Simulation summary

Calculations on HfSnS4 (space group Cmmm, No. 65) with r2SCAN yield a lattice parameter a of 8.496 angstrom, a cell length b of 8.622 angstrom, a c of 3.739 angstrom, a theoretical density of 5.159 g/cc, a mean NN distance of 2.506 angstrom and a minimum first-shell distance around S of 2.501 angstrom.
With r²SCAN+D3(BJ), we obtain for a 2D form of Al4TeSeS2 a computed band gap of 1.81 eV.
With LDA, we obtain for InAlPSb (space group Pmm2, No. 25) (-1% axial strain in the [001] direction) an energy relative to the unstrained structure of 0.476 meV atom⁻¹ and a longitudinal stress in uniaxial tension (+) or compression (−) of -0.571 GPa.
Calculations on PbSiS3 (space group R3c, No. 161) (+2% axial strain in the [0001] direction) with PBEsol yield a mean atomic volume of 27.0 Å³/atom.
Calculations on ordered Si0.75Ge0.25O2 (space group P4/mmm, No. 123) with PBE yield a ΔH_f of -1.37 eV/atom.
Calculations on ordered W0.5Mo0.5O3 (space group P2_1, No. 4) (-3% axial strain in the [010] direction) with PBE0@PBE yield a computed minimum direct band gap of 3.685 eV.
With r2SCAN, we obtain for Ta3W2C5 (space group R-3m) (at 2 GPa) a relative change in volume ΔV/V_0 of -0.556 %.
With PET-OMat-S (machine-learned potential), we obtain for PdNiSn2 (space group P21/m) a bulk elastic modulus of 88 GPa.
With SevenNet-0 (machine-learned potential), we obtain for NaPO3 (space group R-3c, No. 167) (-1.5% biaxial strain parallel to (0001)) an energy relative to the unstrained structure of 1.368 meV atom⁻¹ and a direction-averaged in-plane stress σ_ip (positive for tension) of -1.022 GPa.
With PBE+D3(BJ), we obtain for WVS2Te2 (space group P3m1, No. 156) (+4.5% biaxial strain parallel to (0001)) an out-of-plane strain normal to (0001) of -1.607 %.
With PW91, we obtain for wurtzite SiGe (space group P63mc) (-4.5% uniaxial strain along [11-20]) a mean atomic volume of 21.4 Å³/atom.
With PBE, we obtain for L11 PtCu a DOS near E_F (about ±0.2 eV) of 0.432 states/eV per atom and a mean magnitude of the group velocity on the Fermi surface of 7.294 10⁵ m/s.